Computed values

| formula | case | method | remark | absolute frequency of the imaginary mode [1/cm] | r(Ti–H) for the extra bond linking the two reactants [Å] | Ti-H MBO (additional reactant–reactant bond) | r(Ti–Si) for the extra bond linking the two reactants [Å] | Ti-Si MBO (additional reactant–reactant bond) | Hirshfeld fragment charge (first reactant) [e] |
|---|---|---|---|---|---|---|---|---|---|
| gas-phase TS connecting the reactants TiCl4 and cyclo[CH2SiH2CH2SiH2] with the product Ti(CH2SiH2CH2SiH2Cl)Cl3 | singlet path; second reactant: a molecular model of a carbosilane ring of two Si; surface modeled: a low-k organosilicate | ωB97X-D3(BJ) | another of the model's groups binds in the highest saddle, which may lie too low | 250 | 2.13 | 0.14 | 2.99 | 0.14 | -0.10 |